When Cu on Zn's site next to interstitial H in wurtzite ZnO (P63mc) (charge 0, Cs symmetry, local vibrational mode: the highest of 4, mainly a stretch of O-H) is calculated with RPBE at r²SCAN's lattice, the wave number within the harmonic approximation is 3237 cm-1.
We ran HSE06 (relaxed in HSE06) on Cl on O's site in amorphous In-Ga-Zn oxide (In:Ga:Zn = 1:1:4) (mean over sites) (remark: a learned potential made the glass; not checked against measurements; the sites that gave a value needn't be typical) and found that its reaction energy for filling the oxygen vacancy with ½Cl2 (charge state 0 → +1, Fermi level at the CBM, negative if favorable) is -1.76 eV and its reaction energy for filling the oxygen vacancy with ½Cl2 (charge state +2 → +1, Fermi level at the CBM, negative if favorable) is -2.22 eV.